compound, symmetry, system, functional, remark, formation enthalpy [eV]
BC2N, "P222_1, no. 17", "neutral N-site vacancy, 64-atom supercell at -0.8% equibiaxial strain parallel to (010), pure elements as reservoirs", PBE, doubtful: it includes the strain energy of another functional's geometry, 4.56
2H-CrSe2, -, "neutral Se-site vacancy, (0001) biaxial strain ε = +1%, 24-atom cell, Se-rich limit", r2SCAN, doubtful: it includes the strain energy of another functional's geometry, 0.16